{"formula": "Ag6Ge4P12SSi6", "sg": "No. 217", "xc": "DFT-r2SCAN", "ΔH_f [eV per atom]": -0.14}